Simulation summary

We ran r2SCAN on Sr3YSn6 [#167] and found that its ρ × λ (worst axis) is 47.9 ×10⁻¹⁶ Ω m².

When LiCeNi4 [#216] is calculated with r2SCAN, the intraband plasma frequency is 2.85 eV, the rms band velocity at the Fermi level is 1.73 ×10⁵ m/s and the bulk resistivity × electron mean free path is 11.4 ×10⁻¹⁶ Ω m².

We ran r2SCAN+rVV10 shifted to the HSE06 gap on TcC4H6S4 [#12] and found that its refractive index for 589 nm light polarised parallel to the b-axis is 2.01, its index of refraction at 25° to the a-axis for a wavelength of 589 nm is 2.44 and its refractive index at 589 nm at 61° to the c axis is 3.12.

We ran r2SCAN on NpFe [#227] and found that its N(E_F) with SOC is 0.85 per eV per atom.

When Y6ZnS5 [C2/m] is calculated with r2SCAN, the Im ε_inter at ħω = 3 eV is 4.3 and the Im ε_inter at ħω = 5 eV is 4.2.

We ran r2SCAN on RhTe2Br [#12] and found that its bandgap (r2SCAN, SOC not included) is 0.28 eV.

We ran r2SCAN+rVV10 on HgAl2Po4 [#82] and found that its calculated minimum direct energy gap is 0.63 eV and its calculated band gap including spin-orbit coupling is 0.00 eV.

When Rb3LaSc2Se6 [C2/m] is calculated with r2SCAN+rVV10, the hole effective mass along a is 0.54 m_0, the b-axis hole effective mass is 0.59 m_0 and the hole effective mass perpendicular to the ab plane is 4.2 m_0.

When Fe2Ni2Pd3 [#12] is calculated with r2SCAN, the Fe-3d N(E_F) per eV per Fe atom is 0.82, the Ni-3d N(E_F) per eV per Ni atom is 0.92 and the Pd-4d N(E_F) per eV per Pd atom is 0.30.

We ran r2SCAN shifted to the HSE06 gap on AgPtF6 [#12] and found that its static index of refraction (electronic only) is 2.39, its high-frequency dielectric constant is 5.72, its birefringence Δn at long wavelengths is 0.847, its optical birefringence at 589 nm is 0.950, its photon energy hν at the 1 per micron onset of direct absorption is 1.54 eV and its calculated absorption threshold measured from the band-gap energy is 0.01 eV.

When BaTi2As2O [P4/mmm] is calculated with r2SCAN, the density of states at the Fermi level is 0.24 per eV per atom.

We ran r2SCAN on SrLaY2S4 [P2/m] and found that its magnitude of e²qQ/h at the La site is 13.4 MHz and its highest La NQR frequency is 2.84 MHz.

We ran HSE06 on Ba2CmF8 [#12] and found that its calculated energy band gap is 2.04 eV.

When Cs2HgB9Se9 [#2] is calculated with r2SCAN, the average net Bader charge per Cs atom is 0.85 e, the average net Bader charge per Hg atom is 0.42 e, the average net Bader charge per B atom is 0.50 e and the average net Bader charge per Se atom is -0.73 e.

We ran r2SCAN on SrCu2 [C2/m] and found that its density of states at the Fermi level is 0.49 per eV per atom.

When La2Ru2Al [#71] is calculated with r2SCAN, the La-5d N(E_F) per eV per La atom is 0.45, the La-4f N(E_F) per eV per La atom is 0.055, the Ru-4d N(E_F) per eV per Ru atom is 0.45 and the Al-3p N(E_F) per eV per Al atom is 0.28.

We ran r2SCAN with spin–orbit coupling on CaLaGa3O7 [#35] and found that its hole-band spin splitting is 0.00 meV and its conduction-electron spin splitting is 0.00 meV.

When ScZn2Sn [P4/mmm] is calculated with r2SCAN, the K_0 is 83 GPa.

When Tl2InAlSe4 [C2] is calculated with r2SCAN+rVV10 shifted to the HSE06 gap, the static index of refraction (electronic only) is 2.70, the high-frequency dielectric constant is 7.29, the index of refraction at 589 nm is 3.02, the birefringence Δn at long wavelengths is 0.354, the optical birefringence at 589 nm is 0.491 and the photon energy hν at the 1 per micron onset of direct absorption is 2.72 eV.

When BaYbFe4O7 [#4] is calculated with r2SCAN+U shifted to the HSE06 gap, the refractive index at 589 nm at 19° to the c axis is 2.27, the refractive index for 589 nm light polarised parallel to the b-axis is 2.89 and the index of refraction at 20° to the a-axis for a wavelength of 589 nm is 3.30.

When Re3S4Br [#14] is calculated with r2SCAN, the electron effective mass for density of states calculations is 2.8 m_0, the effective conduction band density of states (300 K) is 1.2e+20 per cm³, the gap to the next-higher conduction band is 0.00 eV, the valence-band hole effective mass is 5.7 m_0, the effective hole mass for density of states calculations is 11 m_0 and the effective density of states in the valence band at 300 K is 9e+20 per cm³.

When Ca2Co2RhIr2B4 [#69] is calculated with r2SCAN, the boron 2p occupation number per atom is 2.6 and the normalized first moment of the occupied B 2p projected density of states about E_F is -3.88 eV.

We ran r2SCAN+rVV10 on Sn8Sb3 [#166] and found that its N(E_F) with SOC is 0.48 per eV per atom.

When Ba2Rh2Ga [R-3m] is calculated with r2SCAN+rVV10, the intraband plasma frequency is 2.26 eV, the rms band velocity at the Fermi level is 4.39 ×10⁵ m/s, the bulk resistivity × electron mean free path is 45.8 ×10⁻¹⁶ Ω m², the ω_p,min is 1.48 eV, the plasma frequency along the direction where it is highest is 2.56 eV and the resistivity × MFP along the best axis is 36.7 ×10⁻¹⁶ Ω m².